Simulation summary

Formula & Symmetry & Case & Method & Result \\
\hline
rhombohedral Ba$_{4}$HfO$_{6}$ & R-3c & copper interstitial & r2SCAN & binding energy (BE) of one additional Cu atom -3.18 eV; relaxation volume of one Cu interstitial 19.1 Å³; change in total magnetization of the cell upon insertion of one Cu atom 1 Bohr magnetons \\
monoclinic Fe(SeO$_{3}$)F & P2$_{1}$/c & - & r2SCAN+U & highest magnetic moment on any atom 4.00 Bohr magnetons; magnetic polarization J 0.00 T; energy gain of the FM state over the most stable alternative spin configuration -31 meV per magnetic atom \\